Simulation summary

With r2SCAN+rVV10, we obtain for triclinic C₁₅H₁₁ClLiN₃O₄ (P1̄) a VB1–VB2 splitting of 0.18 eV.
With DFT (r2SCAN), we obtain for NaSbO2F2 (P21/c) a modulus of the antimony nuclear quadrupole coupling e²Qq/h of 115 MHz and a highest nuclear quadrupole resonance frequency of antimony of 32.0 MHz.
With DFT (r2SCAN), we obtain for tetragonal TiV₂Mn₃ (P4/mmm) a mean imaginary part of the interband dielectric function from 800 to 2500 nm of 35.
With r2SCAN+U shifted to the HSE06 gap, we obtain for rhombohedral CdNi₄O₈ (R3̄m) a computed absorption onset relative to the band gap of 0.61 eV, a photon energy at which the direct absorption coefficient reaches 10 μm⁻¹ of 2.97 eV, an α at 589 nm (direct transitions only) of 1.7 per μm and a maximum theoretical PV efficiency for a 0.5-micrometer-thick absorber (direct absorption only) of 15.3 %.